Computed values

r²SCAN run on monoclinic La2Rh2Sn3 (space group C2/m) finished: nearest neighbours (Rh–Sn) = 2.71 Å, nearest neighbours (La–Rh) = 3.05 Å
r²SCAN run on HfZrMoNi (space group F-43m) finished: nearest neighbours (Hf–Mo) = 2.81 Å, nearest neighbours (Zr–Ni) = 2.81 Å
r²SCAN run on orthorhombic Ca3ZnGe2 (space group Pnma) finished: nearest neighbours (Zn–Ge) = 2.53 Å, nearest neighbours (Ca–Ge) = 3.02 Å, nearest neighbours (Ca–Zn) = 3.03 Å
r²SCAN run on triclinic Ba4Sr2Ca3 (space group P-1) finished: nearest neighbours (Ca–Ca) = 4.15 Å, nearest neighbours (Ba–Ca) = 4.18 Å, nearest neighbours (Sr–Ca) = 4.18 Å, nearest neighbours (Ba–Sr) = 4.20 Å, nearest neighbours (Ba–Ba) = 4.23 Å
r²SCAN run on monoclinic Ti4Pd3Cu2 (space group C2/m) finished: nearest neighbours (Ti–Pd) = 2.62 Å, nearest neighbours (Ti–Cu) = 2.71 Å
r²SCAN run on monoclinic Gd3Cu2Ge4 (space group C2/m) finished: nearest neighbours (Cu–Ge) = 2.32 Å, nearest neighbours (Gd–Cu) = 3.05 Å, nearest neighbours (Gd–Ge) = 3.08 Å
r2SCAN+U run on monoclinic Cs3Na2VF9 (space group C2/m) finished: nearest neighbours (V–F) = 1.85 Å, nearest neighbours (Na–F) = 2.18 Å, nearest neighbours (Cs–F) = 2.91 Å
r²SCAN run on Pt3SnBi2 (space group Cmcm) finished: nearest neighbours (Pt–Sn) = 2.74 Å, nearest neighbours (Pt–Pt) = 2.77 Å, nearest neighbours (Pt–Bi) = 2.85 Å